DFT results

With GGA-PBEsol, we obtain for V3WS6Te2 in P3m1 a theoretical band gap of 0.00 eV. Calculations on ordered In0.5Al0.5N in R-3m (+3.6% biaxial strain in the (0001) plane) with HSE yield a theoretical band gap of 2.44 eV. When In0.5Al0.5N (alloy, wurtzite, P63mc) is measured, the optical gap is 2.56 eV (film, sputtered on sapphire, degenerate n-type 10^20-10^21 cm-3, Burstein-Moss shifted).